Simulation summary

When CuTi2Te4 [Fd-3m] is calculated with r2SCAN, the magnetic moment per atom is 0.2 μB per atom.